{"formula": "Co(311) surface", "sg": "No. 225", "case": "thickness t = 10.4 Å", "xc": "DFT (LDA)", "work function φ [eV]": 4.84, "measured": "Co (fcc, Fm-3m): work function = 5 eV"}
{"formula": "Sn", "case": "film with its surfaces parallel to the (001) planes, ~9 Å thick, outermost Sn replaced by As", "xc": "DFT-PBEsol", "work function φ [eV]": 4.31}
{"formula": "Cr2SbTe(11-20) surface", "sg": "No. 187", "case": "thickness t = 4.0 Å", "xc": "DFT-r2SCAN", "work function φ [eV]": 4.66}
{"formula": "AlCu3", "case": "(111) film, about 8 Å thick", "xc": "DFT-PBE", "work function φ [eV]": 4.65}
{"formula": "Al", "case": "film with its surfaces parallel to the (001) planes, ~10 Å thick, outermost Al replaced by Ag", "xc": "DFT-PBEsol", "work function φ [eV]": 4.43}
{"formula": "Pt2GeSi(100) surface", "sg": "No. 31", "case": "thickness t = 5.4 Å", "xc": "revPBE", "work function φ [eV]": 4.63}
{"formula": "Nb2CN(100) surface", "sg": "No. 44", "case": "thickness t = 6.0 Å", "xc": "DFT-PBE", "work function φ [eV]": 3.94}
{"formula": "breithauptite (NiSb)", "sg": "P63/mmc", "case": "(11-20) surface, 7.8 Å film", "xc": "DFT (LDA)", "work function φ [eV]": 4.88}
{"formula": "Ti3CN2", "sg": "P-3m1", "case": "(10-10) surface, 5.2 Å film", "xc": "DFT (LDA)", "work function φ [eV]": 3.79}
{"formula": "HfTe2", "sg": "No. 164", "case": "two-dimensional crystal, N = 2 layers", "xc": "SCAN", "work function φ [eV]": 4.84}
{"formula": "ScNbSiGe", "sg": "Pmc21", "case": "(010) surface, 5.2 Å film", "xc": "DFT-PBEsol", "work function φ [eV]": 4.25}
{"formula": "PtNiGe2(100) surface", "sg": "No. 31", "case": "thickness t = 3.7 Å", "xc": "optB88-vdW", "work function φ [eV]": 5.09}